[DFT-r2SCAN] HoS (space group Fm-3m): ρ_calc = 8.00 g/cm³, signed distance to the hull of all other phases (positive above) = -34 meV atom⁻¹, N(E_F) = 0.42 per eV per atom
[DFT-r2SCAN] InBr (space group Cmcm, orthorhombic): ρ_calc = 4.97 g/cm³, signed distance to the hull of all other phases (positive above) = -25 meV atom⁻¹, cohesion energy = 2.63 eV/atom [expt.: density 4.96 g/cm³ (orthorhombic, 298 K)]
[DFT-r2SCAN] TcOF2 (space group Cc): ρ_calc = 4.89 g/cm³, signed distance to the hull of all other phases (positive above) = -21 meV atom⁻¹, cohesion energy = 4.85 eV/atom
[DFT-r2SCAN] CrVH4 (space group I4_1/amd, tetragonal): ρ_calc = 4.61 g/cm³, signed distance to the hull of all other phases (positive above) = -23 meV atom⁻¹, cohesion energy = 3.08 eV/atom, N(E_F) = 0.23 per eV per atom